Calculations on a free-standing (101) film of 6 cation layers cut from tetragonal (P42/nmc) Hf0.5Zr0.5O2 (indexed on a 3.6 × 3.6 × 5.2 Å cell, Hf and Zr in alternate planes, with 2 H2O taken up on each face, doped with 1 Ge for Hf per 45 Å² cell, dopants in the outermost cation layer at the face with the higher vacuum level before doping) with r2SCAN+rVV10 (remark: this method missed its lab check) yield a segregation energy from the film's middle (negative if favorable) of -0.275 eV per Ge.